Computed values

strontium gallium antimonide Sr3GaSb3 [C2/m] by DFT (r2SCAN) => calculated Kane parameter Ep for the transition across the lowest direct bandgap 0.00 eV, calculated energy of the absorption threshold above the fundamental gap 0.36 eV
Sr2AgAs2H [P3m1] by DFT (r2SCAN) => calculated Kane parameter Ep for the transition across the lowest direct bandgap 7.14 eV, calculated energy of the absorption threshold above the fundamental gap 0.07 eV
anti-K2NiF4-type Ba4As2O by DFT (r2SCAN) => calculated Kane parameter Ep for the transition across the lowest direct bandgap 2.31 eV
sodium copper hafnium sulfide NaCuHfS3 [Cmcm] by r2SCAN+rVV10 => calculated Kane parameter Ep for the transition across the lowest direct bandgap 0.28 eV
Ba2Zn2As2O [P-4m2] by DFT (r2SCAN) => calculated Kane parameter Ep for the transition across the lowest direct bandgap 1.21 eV, calculated energy of the absorption threshold above the fundamental gap 0.13 eV
NaLi2LaAs2 [P-3m1] by DFT (r2SCAN) => calculated Kane parameter Ep for the transition across the lowest direct bandgap 1.54 eV
orthorhombic dicalcium silicide [Pnma] by r2SCAN+rVV10 => calculated Kane parameter Ep for the transition across the lowest direct bandgap 0.00 eV
Ca2PI [R-3m] by r2SCAN+rVV10 => calculated Kane parameter Ep for the transition across the lowest direct bandgap 0.93 eV